First-principles data

DFT-r2SCAN run on Sr2FeO3Cl (P4/nmm) finished: calculated density = 4.73 g/cm³, energy relative to competing phases = -24 meV/atom, crystal binding energy relative to isolated atoms = 5.21 eV per atom
DFT-r2SCAN run on Li2CO3 (Cmc21) finished: calculated density = 2.18 g/cm³, energy relative to competing phases = 26 meV/atom, crystal binding energy relative to isolated atoms = 5.21 eV per atom [experiment: Li2CO3 (monoclinic, C2/c): density 2.11 g/cm³ (298 K)]